formula & system & functional & remark & transition level above valence band of 4H-SiC (0/-1) [eV] \\
\hline
near-interface oxygen vacancy at SiO2/4H-SiC(11-20) & z = 2.0 Å into a-SiO2 (z = 0 at interface 1), bonding neighbors: 2 Si & TASK & one site in one model; a metastable level in HSE06; the carrier is trapped on other atoms nearby; the same calculation in HSE06 missed its lab check & 2.30 \\